HfAsSe (Immm, #71) was studied in DFT-r2SCAN, where its calculated bandgap energy equals 0.00 eV.

Within r2SCAN+rVV10, Cs2PbZn2Te4 (C2/m, #12) is found to have a Zn 3d-band center vs. VBM (occupied states) of -7.00 eV, a tellurium 5s occupation number per atom of 1.8, a Te 5s-band center vs. VBM (occupied states) of -10.64 eV, a tellurium 5p occupation number per atom of 5.0 and a Te 5p-band center vs. VBM (occupied states) of -1.91 eV.

Within r2SCAN+U+rVV10, CuRh2F11 (Iba2, #45) is found to have a Vzz(Cu) of -23.5 ×10²¹ V/m², an EFG asymmetry parameter η at the Cu site of 0.08, a Cu quadrupolar coupling magnitude of 125 MHz, a highest nuclear quadrupole resonance frequency of copper of 62.7 MHz, a Vzz(Rh) of 14.7 ×10²¹ V/m² and an EFG asymmetry parameter η at the Rh site of 0.75.

The 237Np Mössbauer spectrum of NaLiNpSe3 (P2_1/m, #11) was studied in r2SCAN+rVV10, where its isomer shift (IS) at the Np site relative to NpAl2 equals -2 mm/s.

Within DFT-HSE06, CuGa2SeS3 (P1, #1) is found to have a largest magnitude of the magnetisation integrated over one Cu-centred atomic sphere of 0.42 μB and a largest magnitude of the magnetisation integrated over one Se-centred atomic sphere of 0.16 μB.

NiCu4Au5 (P4/mmm, #123) was studied in DFT-r2SCAN, where its unscreened Drude plasma energy equals 7.01 eV, its smallest eigenvalue of the unscreened plasma frequency tensor equals 6.79 eV, its −ε1/ε2 at 633 nm equals 1.1, its total solar absorptance of an opaque surface equals 25 %, its daylight transmittance of a 10 nm film equals 36 % and its hyperbolic bandwidth equals 0.00 eV.

SrMgPt (P-62m, #189) was studied in DFT-r2SCAN, where its N(EF) including spin-orbit coupling equals 0.33 per eV per atom.

Within DFT-r2SCAN, W13Mn3 (Amm2) is found to have a density of states at the Fermi level of 0.47 per eV per atom.